Computed values

Task: estimate the GGA-PBEsol result for NbV4Mn5 in P4/mmm.
Answer: DOS within ~0.2 eV of E_F 0.417 states/eV per atom